DFT results

Within r2SCAN, Ba₃Ir₂O₉ (space group R3̄m) is found to have a formation energy per atom of -1.9 eV atom⁻¹.
Li₂MgBr₄ (space group Cmmm) was studied in r2SCAN+rVV10, where its formation energy per atom equals -1.7 eV atom⁻¹.
Ca₂BiF (space group P4/nmm) was studied in r2SCAN+rVV10, where its formation energy per atom equals -2.2 eV atom⁻¹.
ordered Sr₀.₂Ca₀.₈O (space group C2/m) was studied in HSE06, where its formation energy per atom equals -2.9 eV atom⁻¹.